Calculated properties

CdTi2C (R3m) by rMS-RPBEl -> DOS within ~0.2 eV of EF 0.599 states/eV per atom, average vF 3.257 10⁵ m/s
NNbZr (P4/nmm), on the lattice of NbMoN by r²SCAN -> DOS within ~0.2 eV of EF 0.665 states/eV per atom, Drude ħω_p (rms average over x, y and z) 5.288 eV, unscreened plasma energy in the basal plane 5.918 eV, ρ × λ (directional average) 8.079 10⁻¹⁶ Ω m², in-plane ρ0 × λ (⊥ c) 6.732 10⁻¹⁶ Ω m², ρλ figure of merit for c-axis transport 13.46 10⁻¹⁶ Ω m²
Co4CuLu5 (P4/mmm) by AM05+SOC -> DOS within ~0.2 eV of EF 0.678 states/eV per atom, max. atomic spin moment ms 0.562 μB, largest magnitude of the atomic orbital moment μL 0.048 μB
Cu2PdSr (R-3m) by HSE06 (remark: doubtful) -> DOS within ~0.2 eV of EF 0.299 states/eV per atom